DFT results

According to transition-state theory on r²SCAN+rVV10, one H2 molecule in carbon-doped oxide (SiCOH) with one CH3 per Si (amorphous Si22C22O33H66 model) (at one supercell's bottleneck, with a closest H–H contact of 2.20 Å and its centre 1.74 Å from the nearest atom of the empty host) (remark: not checked against measurements; the glass is a bond-switching model; uncertain by an order of magnitude or more; a real film may be far more permeable) has a common logarithm of that cell's permeation coefficient in mol/(m s Pa) for a dilute gas at 25 °C of -14.1, a common logarithm of that cell's permeation coefficient in mol/(m s Pa) for a dilute gas at 200 °C of -13.3 and a common logarithm of that cell's permeation coefficient in mol/(m s Pa) for a dilute gas at 400 °C of -12.8.
According to transition-state theory on r²SCAN on r²SCAN+rVV10 geometries, one H2 molecule in organosilicate glass (SiCOH) in porous form (methyl:Si = 2:3, cell formula Si27C18O45H54) (remark: not checked against measurements; the glass is a bond-switching model; may be far too high, as there is hardly a barrier; uncertain by an order of magnitude or more; a real film may be far more permeable; in some cells a lower path may be missing, or the gas only turns or shifts at the saddle, or the top is approximate, as no saddle converged, or one of the path's saddles is unconfirmed, so the barrier may be too low) has a base-10 logarithm of the dilute-gas permeability P in mol/(m s Pa) at 25 °C, median across 5 cells of -12.0, a base-10 logarithm of the dilute-gas permeability P in mol/(m s Pa) at 200 °C, median across 5 cells of -11.7 and a base-10 logarithm of the dilute-gas permeability P in mol/(m s Pa) at 400 °C, median across 5 cells of -11.5.
At the transition-state theory on PBE0-D3(BJ) on r²SCAN+rVV10 geometries level, one H2O molecule in hydrogenated a-Si containing 10 atomic percent hydrogen (represented by H12Si108) (remark: not checked against measurements; a learned potential made the glass; for the intact gas, which may also react with the glass; uncertain by an order of magnitude or more; a real film may be far more permeable; in some cells the gas is partly an ion, which semilocal DFT favours, or a lower path may be missing, or what the saddle joins is unconfirmed, or one of the path's saddles is unconfirmed, so the barrier may be too low) shows a base-10 logarithm of the dilute-gas permeability P in mol/(m s Pa) at 200 °C, median across 5 cells of -42.8 and a base-10 logarithm of the dilute-gas permeability P in mol/(m s Pa) at 400 °C, median across 5 cells of -34.8.
According to transition-state theory on rev-vdW-DF2 on r²SCAN+rVV10 geometries, one H2 molecule in amorphous organosilica (SiCOH) with a quarter of its siloxane linkages replaced by Si-CH2-Si (represented by Si32C16O48H32) (remark: not checked against measurements; the glass is a bond-switching model; uncertain by an order of magnitude or more; a real film may be far more permeable; in some cells the top is approximate, as no saddle converged) has a base-10 logarithm of the dilute-gas permeability P in mol/(m s Pa) at 25 °C, median across 5 cells of -18.7, a base-10 logarithm of the dilute-gas permeability P in mol/(m s Pa) at 200 °C, median across 5 cells of -16.4 and a base-10 logarithm of the dilute-gas permeability P in mol/(m s Pa) at 400 °C, median across 5 cells of -15.1.
At the transition-state theory on r²SCAN+rVV10 level, one He atom in SiO2 (amorphous, ordinary density, from bond switching) (in the ring of 8 Si and 8 O forming one cell's limiting constriction, whose centre lies 2.12 Å from the nearest atom of the undistorted network, shortest contact 2.34 Å for He···O) (remark: this method missed its lab check on average over such films; the glass is a bond-switching model; uncertain by an order of magnitude or more; this model of silica is too open, and so too permeable) shows a common logarithm of that cell's permeation coefficient in mol/(m s Pa) for a dilute gas at 25 °C of -16.6, a common logarithm of that cell's permeation coefficient in mol/(m s Pa) for a dilute gas at 200 °C of -15.2, a common logarithm of that cell's permeation coefficient in mol/(m s Pa) for a dilute gas at 400 °C of -14.5 and a common logarithm of that cell's permeation coefficient in mol/(m s Pa) for a dilute gas at 900 °C of -13.8.
According to transition-state theory on r²SCAN+rVV10, one H2O molecule in Al2SiO5 (amorphous) (single-cell bottleneck in a ring containing 3 aluminum, 4 silicon and 7 oxygen atoms, center-to-nearest-atom distance 1.45 Å in the pristine glass, closest approach 1.71 Å between H and O) (remark: not checked against measurements; a learned potential made the glass; may hold only below about 10^-7 Pa; for the intact gas, which may also react with the glass; uncertain by an order of magnitude or more; a real film may be far more permeable) has a common logarithm of that cell's permeation coefficient in mol/(m s Pa) for a dilute gas at 25 °C of -35.5.
At the transition-state theory on r²SCAN+rVV10 level, one Ar atom in amorphous Si3N4 (remark: not checked against measurements; a learned potential made the glass; uncertain by an order of magnitude or more; a real film may be far more permeable; in some cells a lower path may be missing, or the gas only turns or shifts at the saddle, or counted from a lower form of the glass) shows a base-10 logarithm of the dilute-gas permeability P in mol/(m s Pa) at 25 °C, median across 5 cells of -137.2, a base-10 logarithm of the dilute-gas permeability P in mol/(m s Pa) at 200 °C, median across 5 cells of -91.8, a base-10 logarithm of the dilute-gas permeability P in mol/(m s Pa) at 400 °C, median across 5 cells of -68.8 and a base-10 logarithm of the dilute-gas permeability P in mol/(m s Pa) at 900 °C, median across 5 cells of -45.6.
According to transition-state theory on r²SCAN+rVV10, one HCl molecule in H-free a-SiO_xC_y with 9 at.% C (cell composition Si42C10O64) (single-cell bottleneck in a ring containing 8 silicon, 2 carbon and 6 oxygen atoms, center-to-nearest-atom distance 1.79 Å in the pristine glass, closest approach 1.58 Å between H and O) (remark: not checked against measurements; the glass is a bond-switching model; may hold only below about 10^4 Pa; for the intact gas, which may also react with the glass; uncertain by an order of magnitude or more; a real film may be far more permeable) has a common logarithm of that cell's permeation coefficient in mol/(m s Pa) for a dilute gas at 25 °C of -86.0.
According to transition-state theory on PBE0-D3(BJ) on r²SCAN+rVV10 geometries, one triplet O2 molecule in organosilicate glass (SiCOH) with one methyl group to three Si (modelled as Si30C10O55H30) (remark: not checked against measurements; the glass is a bond-switching model; the search can miss sites where the gas takes an electron or reacts; uncertain by an order of magnitude or more; a real film may be far more permeable; in some cells what the saddle joins is unconfirmed, or the top is approximate, as no saddle converged) has a base-10 logarithm of the dilute-gas permeability P in mol/(m s Pa) at 25 °C, median across 5 cells of -22.7, a base-10 logarithm of the dilute-gas permeability P in mol/(m s Pa) at 200 °C, median across 5 cells of -19.6 and a base-10 logarithm of the dilute-gas permeability P in mol/(m s Pa) at 400 °C, median across 5 cells of -18.0.
According to transition-state theory on r²SCAN+rVV10, one NH3 molecule in amorphous hydrogenated carbon (a-C:H) containing 36 at.% hydrogen (C96H54 model) (at the bottleneck of a single glass model, 26-ring of C atoms, centered 1.48 Å from the nearest atom of the undeformed glass, closest gas–glass pair N–H at 1.78 Å) (remark: not checked against measurements; the glass is a bond-switching model; may hold only below about 10^4 Pa; for the intact gas, which may also react with the glass; uncertain by an order of magnitude or more; a real film may be far more permeable) has a common logarithm of that cell's permeation coefficient in mol/(m s Pa) for a dilute gas at 25 °C of -58.2.
At the transition-state theory on r²SCAN+rVV10 level, one NH3 molecule in hydrogenated amorphous SiCN with 21 atomic percent hydrogen (simulated as Si46N32C26H28) (one simulation cell's bottleneck, Si7C5N2 ring, centered 1.05 Å from the closest atom of the pristine glass, closest contact H···H = 1.61 Å) (remark: not checked against measurements; the glass is a bond-switching model; may hold only below about 10^0 Pa; for the intact gas, which may also react with the glass; one of the path's saddles is unconfirmed, so the barrier may be too low; a lower path may be missing; uncertain by an order of magnitude or more; a real film may be far more permeable) shows a common logarithm of that cell's permeation coefficient in mol/(m s Pa) for a dilute gas at 25 °C of -60.6.
According to transition-state theory on r²SCAN+rVV10, one CH4 molecule in a-SiOCN containing 11 at.% H (Si40O40N18C10H14 cell) (at one cell's bottleneck, in a ring of 8 Si, 1 C, 2 N and 5 O atoms, centred 2.04 Å from the nearest atom of the undisturbed glass, closest contact H to H 1.89 Å) (remark: not checked against measurements; the glass is a bond-switching model; uncertain by an order of magnitude or more; a real film may be far more permeable) has a common logarithm of that cell's permeation coefficient in mol/(m s Pa) for a dilute gas at 200 °C of -22.1 and a common logarithm of that cell's permeation coefficient in mol/(m s Pa) for a dilute gas at 400 °C of -20.0.
At the transition-state theory on PBE0-D3(BJ) on r²SCAN+rVV10 geometries level, one Xe atom in sp²-bonded a-BN (remark: not checked against measurements; the glass is a bond-switching model; uncertain by an order of magnitude or more; a real film may be far more permeable) shows a base-10 logarithm of the dilute-gas permeability P in mol/(m s Pa) at 25 °C, median across 5 cells of -86.9, a base-10 logarithm of the dilute-gas permeability P in mol/(m s Pa) at 200 °C, median across 5 cells of -60.1 and a base-10 logarithm of the dilute-gas permeability P in mol/(m s Pa) at 400 °C, median across 5 cells of -46.5.
At the transition-state theory on r²SCAN+rVV10 level, one NO molecule in fluorosilicate glass (SiOF) with 7% F (modelled as Si36F8O68) (at one cell's bottleneck, in a ring of 11 Si and 11 O atoms, centred 2.02 Å from the nearest atom of the undisturbed glass, closest contact O to F 2.61 Å) (remark: not checked against measurements; the glass is a bond-switching model; the search can miss sites where the gas takes an electron or reacts; uncertain by an order of magnitude or more; a real film may be far more permeable) shows a common logarithm of that cell's permeation coefficient in mol/(m s Pa) for a dilute gas at 25 °C of -21.2, a common logarithm of that cell's permeation coefficient in mol/(m s Pa) for a dilute gas at 200 °C of -18.9, a common logarithm of that cell's permeation coefficient in mol/(m s Pa) for a dilute gas at 400 °C of -17.7 and a common logarithm of that cell's permeation coefficient in mol/(m s Pa) for a dilute gas at 900 °C of -16.4.
According to transition-state theory on r²SCAN+rVV10, one Kr atom in hydrogenated amorphous SiCN with 39 atomic percent hydrogen (simulated as Si36N22C28H54) (at the bottleneck of one simulation cell, centered 1.69 Å from the nearest atom of the unperturbed glass, shortest guest–host contact Kr···H 2.72 Å) (remark: not checked against measurements; the glass is a bond-switching model; uncertain by an order of magnitude or more; a real film may be far more permeable) has a common logarithm of that cell's permeation coefficient in mol/(m s Pa) for a dilute gas at 25 °C of -19.3, a common logarithm of that cell's permeation coefficient in mol/(m s Pa) for a dilute gas at 200 °C of -17.3 and a common logarithm of that cell's permeation coefficient in mol/(m s Pa) for a dilute gas at 400 °C of -16.3.
At the transition-state theory on r²SCAN+rVV10 level, one NO molecule in amorphous silicon nitride with 20 at.% incorporated H (SiN:H, simulated as Si44N62H26) (at the bottleneck of one simulation cell, centered 1.8 Å from the nearest atom of the unperturbed glass, shortest guest–host contact O···H 2.03 Å) (remark: not checked against measurements; the glass is a bond-switching model; bonds of the glass change; the search can miss sites where the gas takes an electron or reacts; for the intact gas, which may also react with the glass; the gas reacts beyond the saddle; uncertain by an order of magnitude or more; a real film may be far more permeable) shows a common logarithm of that cell's permeation coefficient in mol/(m s Pa) for a dilute gas at 25 °C of -48.0, a common logarithm of that cell's permeation coefficient in mol/(m s Pa) for a dilute gas at 200 °C of -36.2 and a common logarithm of that cell's permeation coefficient in mol/(m s Pa) for a dilute gas at 400 °C of -30.2.
According to transition-state theory on r²SCAN+rVV10, one He atom in Ga2O3 (amorphous) (in the ring of 4 Ga and 4 O forming one cell's limiting constriction, whose centre lies 1.59 Å from the nearest atom of the undistorted network, shortest contact 2.06 Å for He···O) (remark: not checked against measurements; a learned potential made the glass; uncertain by an order of magnitude or more; a real film may be far more permeable) has a common logarithm of that cell's permeation coefficient in mol/(m s Pa) for a dilute gas at 25 °C of -37.7, a common logarithm of that cell's permeation coefficient in mol/(m s Pa) for a dilute gas at 200 °C of -28.7 and a common logarithm of that cell's permeation coefficient in mol/(m s Pa) for a dilute gas at 400 °C of -24.2.
According to transition-state theory on r²SCAN+rVV10, one He atom in BPSG with an atomic ratio B:P:Si = 3:2:14 (modeled as Si28B6P4O75) (in the ring of 5 Si, 1 B, 1 P and 7 O atoms forming one cell's bottleneck, centered 2.16 Å from the closest atom of the undeformed glass, with a closest contact of 2.31 Å between He and O) (remark: not checked against measurements; the glass is a bond-switching model; uncertain by an order of magnitude or more; a real film may be far more permeable) has a common logarithm of that cell's permeation coefficient in mol/(m s Pa) for a dilute gas at 25 °C of -16.1, a common logarithm of that cell's permeation coefficient in mol/(m s Pa) for a dilute gas at 200 °C of -14.9, a common logarithm of that cell's permeation coefficient in mol/(m s Pa) for a dilute gas at 400 °C of -14.2 and a common logarithm of that cell's permeation coefficient in mol/(m s Pa) for a dilute gas at 900 °C of -13.5.
According to transition-state theory on r²SCAN on r²SCAN+rVV10 geometries, one Ne atom in TiO2 (amorphous) (remark: not checked against measurements; a learned potential made the glass; uncertain by an order of magnitude or more; a real film may be far more permeable; in some cells the barrier is only a lower bound for its path, or the top is approximate, as no saddle converged) has a base-10 logarithm of the dilute-gas permeability P in mol/(m s Pa) at 25 °C, median across 5 cells of -49.7, a base-10 logarithm of the dilute-gas permeability P in mol/(m s Pa) at 200 °C, median across 5 cells of -36.5 and a base-10 logarithm of the dilute-gas permeability P in mol/(m s Pa) at 400 °C, median across 5 cells of -29.9.
At the transition-state theory on r²SCAN on r²SCAN+rVV10 geometries level, one Kr atom in a-SiBCN containing 8 at.% H (Si28B24N54C8H10 cell) (remark: not checked against measurements; the glass is a bond-switching model; uncertain by an order of magnitude or more; a real film may be far more permeable) shows a base-10 logarithm of the dilute-gas permeability P in mol/(m s Pa) at 200 °C, median across 5 cells of -41.4 and a base-10 logarithm of the dilute-gas permeability P in mol/(m s Pa) at 400 °C, median across 5 cells of -33.4.
According to transition-state theory on r²SCAN+rVV10, one H2 molecule in Si4O5N2 (amorphous) (single-cell bottleneck in a ring containing 6 silicon, 3 nitrogen and 3 oxygen atoms, center-to-nearest-atom distance 2.02 Å in the pristine glass, closest approach 2.31 Å between H and O) (remark: not checked against measurements; a learned potential made the glass; uncertain by an order of magnitude or more; a real film may be far more permeable) has a common logarithm of that cell's permeation coefficient in mol/(m s Pa) for a dilute gas at 25 °C of -22.1, a common logarithm of that cell's permeation coefficient in mol/(m s Pa) for a dilute gas at 200 °C of -18.7, a common logarithm of that cell's permeation coefficient in mol/(m s Pa) for a dilute gas at 400 °C of -17.0 and a common logarithm of that cell's permeation coefficient in mol/(m s Pa) for a dilute gas at 900 °C of -15.1.
At the transition-state theory on r²SCAN+rVV10 level, one Cl2 molecule in phosphosilicate glass with one P to eight Si (modelled as Si32P4O74) (remark: not checked against measurements; the glass is a bond-switching model; uncertain by an order of magnitude or more; a real film may be far more permeable; in some cells what the saddle joins is unconfirmed, or the top is approximate, as no saddle converged, or the gas only turns or shifts at the saddle) shows a base-10 logarithm of the dilute-gas permeability P in mol/(m s Pa) at 25 °C, median across 5 cells of -41.5, a base-10 logarithm of the dilute-gas permeability P in mol/(m s Pa) at 200 °C, median across 5 cells of -32.1, a base-10 logarithm of the dilute-gas permeability P in mol/(m s Pa) at 400 °C, median across 5 cells of -27.2 and a base-10 logarithm of the dilute-gas permeability P in mol/(m s Pa) at 900 °C, median across 5 cells of -22.2.
According to transition-state theory on r²SCAN+rVV10, one CO2 molecule in a-SiO2 (1 OH per 6 Si, Si36O75H6 supercell) (at the bottleneck of one simulation cell, centered 0.7 Å from the nearest atom of the unperturbed glass, shortest guest–host contact O···H 1.97 Å) (remark: not checked against measurements; the glass is a bond-switching model; a lower path may be missing; uncertain by an order of magnitude or more; a real film may be far more permeable) has a common logarithm of that cell's permeation coefficient in mol/(m s Pa) for a dilute gas at 200 °C of -20.9 and a common logarithm of that cell's permeation coefficient in mol/(m s Pa) for a dilute gas at 400 °C of -19.2.
According to transition-state theory on r²SCAN on r²SCAN+rVV10 geometries, one H2 molecule in HfO2 (amorphous) (remark: not checked against measurements; a learned potential made the glass; for the intact gas, which may also react with the glass; uncertain by an order of magnitude or more; a real film may be far more permeable; in some cells the gas reacts beyond the saddle, or a lower path may be missing) has a base-10 logarithm of the dilute-gas permeability P in mol/(m s Pa) at 25 °C, median across 5 cells of -51.4, a base-10 logarithm of the dilute-gas permeability P in mol/(m s Pa) at 200 °C, median across 5 cells of -37.5 and a base-10 logarithm of the dilute-gas permeability P in mol/(m s Pa) at 400 °C, median across 5 cells of -30.5.